* tetragonal PdPt<sub>2</sub>Zn (P4/mmm): DFT-r2SCAN states at the Fermi level per eV per atom of its element (Pd 4d) 1.02, states at the Fermi level per eV per atom of its element (Pt 5d) 1.03, states at the Fermi level per eV per atom of its element (Zn 3d) 0.019
* tetragonal MnPdPtIn (I-4m2): DFT-r2SCAN states at the Fermi level per eV per atom of its element (Mn 3d) 0.20, states at the Fermi level per eV per atom of its element (Pd 4d) 0.26, states at the Fermi level per eV per atom of its element (Pt 5d) 0.29, states at the Fermi level per eV per atom of its element (In 5s) 0.058, states at the Fermi level per eV per atom of its element (In 5p) 0.41